DFT results

| formula | space group | method | static relative permittivity |
|---|---|---|---|
| ordered Sc2Se0.5S2.5 | C2/m | r2SCAN | 19.0 |